Within GGA-PBE, Ga2NAs (R3m, No. 160) is found to have a unit-cell edge length a of 3.635 Å, a unit-cell parameter c of 18.28 Å, a volumetric mass density of 5.438 g/cm3, a mean distance to the closest neighbouring atom of 2.117 Å and a minimum interatomic distance of 1.967 Å.